Simulation summary

formula  space group  system  theory  remark  result
ZrNbO4  C2/m, monoclinic  -  MACE-MPA-0 (machine-learned potential)  -  minimum optical phonon frequency ω_min at the Γ point (imaginary modes negative) -89.93 cm⁻¹
GaAlSb2  R3m, rhombohedral  -2.25% uniaxial strain along [0001]  SevenNet-l3i5 (machine-learned potential)  -  minimum optical phonon frequency ω_min at the Γ point (imaginary modes negative) 40.70 cm⁻¹
Ga2AlAs3  Imm2  -  GFN1-xTB (tight binding)  -  minimum optical phonon frequency ω_min at the Γ point (imaginary modes negative) 60.84 cm⁻¹
BaCaSn2O6  P4/mmm, tetragonal  -  DFT-PBE  -  minimum optical phonon frequency ω_min at the Γ point (imaginary modes negative) -125.5 cm⁻¹; ⟨ε_∞⟩ 4.626; polarization-averaged long-wavelength refractive index 2.151
Ti  P6/mmm, hexagonal  +1% uniaxial strain along [11-20]  DFT-r2SCAN  -  minimum optical phonon frequency ω_min at the Γ point (imaginary modes negative) 143.7 cm⁻¹
NiAs-type NiTe  -  -  vdW-DF-cx  -  minimum optical phonon frequency ω_min at the Γ point (imaginary modes negative) 101.3 cm⁻¹
In3GaSe3S  P3m1, trigonal  +1.5% biaxial strain in the (0001) plane  PBE+D3(BJ)  -  minimum optical phonon frequency ω_min at the Γ point (imaginary modes negative) 20.48 cm⁻¹
LaCuAl3  I4mm  on the lattice of LaAuAl3  SevenNet-0 (machine-learned potential)  -  minimum optical phonon frequency ω_min at the Γ point (imaginary modes negative) 75.04 cm⁻¹
hcp Cu  P63/mmc  +1.6% biaxial strain in the (0001) plane  MEAM (force field)  -  minimum optical phonon frequency ω_min at the Γ point (imaginary modes negative) 116.3 cm⁻¹
Pb8S2Se3Te3  Pmm2, orthorhombic  -  DFT (LDA)  -  minimum optical phonon frequency ω_min at the Γ point (imaginary modes negative) -54.01 cm⁻¹
CsCl-type PdAl  -  +1% biaxial strain in the (110) plane, other dimensions held  DFT-PBEsol  -  minimum optical phonon frequency ω_min at the Γ point (imaginary modes negative) 222.6 cm⁻¹
SrPbSn2Se6  P4/mmm, tetragonal  -  PET-OMat-S (machine-learned potential)  -  minimum optical phonon frequency ω_min at the Γ point (imaginary modes negative) -83.71 cm⁻¹
Mg2Sb  I4/mmm, tetragonal  -  PET-OMAD-S (machine-learned potential)  -  minimum optical phonon frequency ω_min at the Γ point (imaginary modes negative) 60.85 cm⁻¹
Nb2TiVSi4  Pmm2  -  MACE-MPA-0 (machine-learned potential)  doubtful: it relaxed to a cell whose proportions differ from the given one's by over 8%  minimum optical phonon frequency ω_min at the Γ point (imaginary modes negative) -63.71 cm⁻¹
anatase-type SnO2  -  -  DFT-PBE  -  minimum optical phonon frequency ω_min at the Γ point (imaginary modes negative) 141.6 cm⁻¹
TiTa2WAl8  Imm2, orthorhombic  -  PET-OMAD-S (machine-learned potential)  -  minimum optical phonon frequency ω_min at the Γ point (imaginary modes negative) 74.05 cm⁻¹
LiRuN  P63mc, hexagonal  +1.6% biaxial strain in the (0001) plane  DFT-PBEsol  -  minimum optical phonon frequency ω_min at the Γ point (imaginary modes negative) 53.36 cm⁻¹
FeCuMn4O8  F-43m, cubic  -  CHGNet 0.3.0 (machine-learned potential)  not the ground state  minimum optical phonon frequency ω_min at the Γ point (imaginary modes negative) -458.8 cm⁻¹
LaYS3  P3m1, trigonal  +1% uniaxial strain along [11-20]  DFT-PBEsol  -  minimum optical phonon frequency ω_min at the Γ point (imaginary modes negative) 83.25 cm⁻¹
Hf3Ti2WN6  Pm  -  PET-OMat-S (machine-learned potential)  -  minimum optical phonon frequency ω_min at the Γ point (imaginary modes negative) 90.25 cm⁻¹
BaPbHf2O6  Cm, monoclinic  -  MACE-MPA-0+D3(BJ) (machine-learned potential)  -  minimum optical phonon frequency ω_min at the Γ point (imaginary modes negative) -26.90 cm⁻¹
Mn2NiAuSb2  R3m  -  PET-OMat-S (machine-learned potential)  -  minimum optical phonon frequency ω_min at the Γ point (imaginary modes negative) 54.92 cm⁻¹
ScSbSe2Te  -  nanosheet, +0.5% biaxial strain in its plane  MACE-MPA-0 (machine-learned potential)  -  minimum optical phonon frequency ω_min at the Γ point (imaginary modes negative) 53.43 cm⁻¹
Ge5Si  Imm2  -3% uniaxial strain along [100]  DFT-PBEsol  -  minimum optical phonon frequency ω_min at the Γ point (imaginary modes negative) 72.92 cm⁻¹
SnSi3  Fmm2, orthorhombic  +1.8% shear strain between [100] and [001]  DFT-PBEsol  -  minimum optical phonon frequency ω_min at the Γ point (imaginary modes negative) 88.67 cm⁻¹
Cu2Al2SSe3  C2, monoclinic  -  PET-OMat-S (machine-learned potential)  -  minimum optical phonon frequency ω_min at the Γ point (imaginary modes negative) 59.39 cm⁻¹
ZrHf2O6  C222, orthorhombic  -  MACE-MPA-0 (machine-learned potential)  -  minimum optical phonon frequency ω_min at the Γ point (imaginary modes negative) -35.09 cm⁻¹
AlBNAs  P-6m2, hexagonal  at 1.5 GPa  PBE+D3  -  minimum optical phonon frequency ω_min at the Γ point (imaginary modes negative) 39.71 cm⁻¹
InGa2ScN4  P3m1, trigonal  -  DFT-PBEsol  -  minimum optical phonon frequency ω_min at the Γ point (imaginary modes negative) 76.20 cm⁻¹
NiAs-type MoN  -  at 10 GPa  PET-OMat-S (machine-learned potential)  -  minimum optical phonon frequency ω_min at the Γ point (imaginary modes negative) 164.9 cm⁻¹
Ba2SrTi3O9  P3m1, trigonal  -  rigid-ion Morse (force field)  doubtful  minimum optical phonon frequency ω_min at the Γ point (imaginary modes negative) 119.7 cm⁻¹
K2IrMoO6  P4/mmm, tetragonal  -  PET-OMat-S (machine-learned potential)  -  minimum optical phonon frequency ω_min at the Γ point (imaginary modes negative) 54.19 cm⁻¹